Computed values

Crystal  System  Theory  Remark  Thermodynamic threshold energy at 0 K [eV]
the gas-phase ion-pair formation e⁻ + Si(OMe)3(OiPr) → Si(OMe)2(OiPr)⁺ + OCH3⁻ + e⁻  -  PBE0-D3(BJ)//ωB97X-D3(BJ)  not checked against measurements  9.64
the gas-phase dissociative electron attachment e⁻ + Ru(allyl)I(CO)2 → RuI(CO)2⁻ + allyl  -  B2GP-PLYP-D3(BJ)//ωB97X-D3(BJ)  not checked against measurements  -0.46
gas-phase EI fragmentation pathway CF<sub>3</sub>COF + e⁻ → CF<sub>3</sub>CO + F⁺ + 2e⁻  parent molecule: trifluoroacetyl fluoride  CCSD(T)//ωB97X-D3(BJ)  -  22.38
gas-phase dissociative ionization e⁻ + AlH2(NHtBu) → AlH2 + NHtBu⁺ (rearranged) + 2 e⁻  -  B2GP-PLYP-D3(BJ)//ωB97X-D3(BJ)  not checked against measurements  9.29
the gas-phase dissociative electron attachment e⁻ + B(vinyl)Cl2 → B(vinyl)Cl⁻ + Cl  -  B2GP-PLYP-D3(BJ)//ωB97X-D3(BJ)  not checked against measurements; a ground state's spin is unsure  4.53
gas-phase dissociative electron attachment e⁻ + Mo(NtBu)Cl2 → Mo(NtBu)Cl + Cl⁻  -  B2GP-PLYP-D3(BJ)//ωB97X-D3(BJ)  not checked against measurements  0.79
gas-phase dissociative ionization e⁻ + nPrCOOH → nPr + HOCO⁺ + 2 e⁻  parent molecule: butyric acid  ωB97M-V//ωB97X-D3(BJ)  -  12.00
gas-phase negative ion formation via e⁻ + ScCl<sub>2</sub>(SH) → ScCl(SH) + Cl⁻  -  r2SCAN-D4//ωB97X-D3(BJ)  not checked against measurements  1.71
gas-phase dissociative ionization e⁻ + InHEt2 → InEt2⁺ + H + 2 e⁻  -  ωB97M-V//ωB97X-D3(BJ)  not checked against measurements  8.70
gas-phase dissociative ionization e⁻ + InMe(NHtBu) → In(NHtBu) + CH3⁺ + 2 e⁻  -  r2SCAN-D4//ωB97X-D3(BJ)  not checked against measurements  10.89
gas-phase ion-pair formation e⁻ + nBuNH2 → CH3CH2CH2CH2NH⁺ (rearranged) + H⁻ + e⁻  parent molecule: butylamine  r2SCAN-D4//ωB97X-D3(BJ)  not checked against measurements  8.57
gas-phase dissociative electron attachment e⁻ + thd → (CH3)3CC(O)CHCO + tBu⁻  parent molecule: the neutral radical of the 2,2,6,6-tetramethyl-3,5-heptanedionato ligand  ωB97M-V//ωB97X-D3(BJ)  not checked against measurements  1.01
the gas-phase ion-pair formation e⁻ + Ru(N2) → Ru⁻ + N2⁺ + e⁻  -  ωB97M-V//ωB97X-D3(BJ)  not checked against measurements; unsure, as CCSD(T) disagrees; an atom's spin-orbit lowering may be too small  15.59
electron-impact ion-pair formation from gas-phase InCl<sub>2</sub>I giving InCl<sub>2</sub>⁺ and I⁻  -  ωB97M-V//ωB97X-D3(BJ)  not checked against measurements  7.73
gas-phase dissociative electron attachment e⁻ + InMe2(tBu) → InMe(tBu) + CH3⁻  -  ωB97M-V//ωB97X-D3(BJ)  not checked against measurements  2.62
the gas-phase dissociative ionization e⁻ + CuCl(CO) → Cu(CO) + Cl⁺ + 2 e⁻  -  CCSD(T)//ωB97X-D3(BJ)  not checked against measurements  18.11
gas-phase dissociative electron attachment e⁻ + MoO2Cl2(OMe2) → MoOCl2(OMe2) + O⁻  -  ωB97M-V//ωB97X-D3(BJ)  not checked against measurements  3.87
gas-phase dissociative electron attachment e⁻ + AsH2Me → AsHMe⁻ + H  -  CCSD(T)//ωB97X-D3(BJ)  not checked against measurements  2.16
gas-phase EI fragmentation pathway BiOF + e⁻ → BiO + F⁺ + 2e⁻  -  CCSD(T)//ωB97X-D3(BJ)  not checked against measurements  21.26
gas-phase dissociative electron attachment e⁻ + ZrCpCl → ZrCl⁻ + Cp  -  CCSD(T)//ωB97X-D3(BJ)  not checked against measurements  3.92
gas-phase dissociative ionization e⁻ + InH2Me → InHMe⁺ + H + 2 e⁻  -  B2GP-PLYP-D3(BJ)//ωB97X-D3(BJ)  not checked against measurements  9.12
the gas-phase dissociative electron attachment e⁻ + TaO(OMe) → Ta(OMe) + O⁻  -  r2SCAN-D4//ωB97X-D3(BJ)  not checked against measurements  7.01
gas-phase negative ion formation via e⁻ + NiOF → NiF + O⁻  -  r2SCAN-D4//ωB97X-D3(BJ)  not checked against measurements; an electronic state is unsure  3.13
electron-impact ion-pair formation from gas-phase TiCl<sub>3</sub>(NCO) giving TiCl<sub>2</sub>(NCO)⁺ and Cl⁻  -  r2SCAN-D4//ωB97X-D3(BJ)  not checked against measurements  9.03
reaction Mo(CO)4(NH3)(g) + e⁻ → Mo(CO)3(NH3)(g) + CO⁺(g) + 2e⁻  -  ωB97M-V//ωB97X-D3(BJ)  not checked against measurements  15.66
gas-phase DI process e⁻ + IrBr(CO)<sub>2</sub> → 2e⁻ + IrBr(CO)⁺ + CO  -  B2GP-PLYP-D3(BJ)//ωB97X-D3(BJ)  not checked against measurements  11.80
gas-phase dissociative ionization e⁻ + BH2(NHMe) → BH(NHMe) + H⁺ + 2 e⁻  -  CCSD(T)//ωB97X-D3(BJ)  not checked against measurements  18.12
the gas-phase dissociative electron attachment e⁻ + V(OMe) → V⁻ + OCH3  -  CCSD(T)//ωB97X-D3(BJ)  not checked against measurements  3.50
gas-phase ion-pair formation e⁻ + GaEt2 → GaEt⁺ + C2H5⁻ + e⁻  -  PBE0-D3(BJ)//ωB97X-D3(BJ)  not checked against measurements  8.92
electron-capture-induced dissociation of vapor-phase Mo(CO) into CO and Mo⁻  -  B2GP-PLYP-D3(BJ)//ωB97X-D3(BJ)  not checked against measurements  -0.13
I⁺ + Te + 2e⁻ channel in the electron ionization of gas-phase TeI  -  CCSD(T)//ωB97X-D3(BJ)  not checked against measurements  11.95
gas-phase negative ion formation via e⁻ + FeI<sub>2</sub>(CO)<sub>3</sub> → FeI(CO)<sub>3</sub> + I⁻  -  B2GP-PLYP-D3(BJ)//ωB97X-D3(BJ)  not checked against measurements; a ground state's spin is unsure  -2.04